DFT results

Q: What does r2SCAN give for HfTi2Ru2NiGa2Al [Amm2, orthorhombic]?
A: The density of states within about 0.4 eV of the Fermi level is 0.582 states/eV per atom and the energy of mixing from Ti3Ru2NiGa2Al and Hf3Ru2NiGa2Al in the Amm2 structure is 12.37 meV/atom.

Q: What does rMS-RPBEl give for HfZrPd4In2 [P-6m2]?
A: The density of states within about 0.4 eV of the Fermi level is 0.562 states/eV per atom.

Q: What does rev-vdW-DF2 give for S substituting for Sb in Sr2Ti2Sb2OF2 [I4/mmm] (1 in 8)?
A: The density of states within about 0.4 eV of the Fermi level is 0.353 states/eV per atom.

Task: estimate the optPBE-vdW result for a substitutional Au impurity at the Ag site in Sr2YAg2 [P4/mbm, tetragonal] (1/12 substitution).
Answer: density of states within about 0.4 eV of the Fermi level 0.921 states/eV per atom

Task: estimate the revTPSS result for a neutral Pt vacancy (next to 3 Ga) in Mg4Pt2GaSi [P-6m2, hexagonal] (supercell of 32 atoms).
Answer: density of states within about 0.4 eV of the Fermi level 0.228 states/eV per atom

Q: What does HISS give for Cd substituting for Zn in RuZn4 [I4/m] (1 in 20)?
A: The density of states within about 0.4 eV of the Fermi level is 0.187 states/eV per atom.

Task: estimate the PBEsol result for NbWIr2 [Pmmm].
Answer: density of states within about 0.4 eV of the Fermi level 0.704 states/eV per atom

Q: What does HSE12s give for Zr3AlC2 MAX phase [P63/mmc]?
A: The density of states within about 0.4 eV of the Fermi level is 0.223 states/eV per atom.

Q: What does HISS give for a neutral W vacancy (next to 6 Ta and 2 W) in Ta3W5 [Im-3m] (32-atom cell)?
A: The density of states within about 0.4 eV of the Fermi level is 0.519 states/eV per atom.

Q: What does optPBE-vdW give for a neutral Y vacancy (next to 3 Pt and 3 Se) in Y8Pt3PSe4 [R-3m, rhombohedral] (supercell of 32 atoms)?
A: The density of states within about 0.4 eV of the Fermi level is 0.587 states/eV per atom.

Task: estimate the r2SCAN result for a substitutional P impurity at the B site (3-fold site) in UNiB4 [I4/mmm, tetragonal] (1/32 substitution).
Answer: density of states within about 0.4 eV of the Fermi level 0.600 states/eV per atom, spin polarisation near the Fermi level 36.91 %, net spin moment of the cell 16.16 μB and largest spin moment on one atom 1.883 μB

Q: What does PBEsol give for MgZn2-type CaCd2?
A: The density of states within about 0.4 eV of the Fermi level is 0.489 states/eV per atom.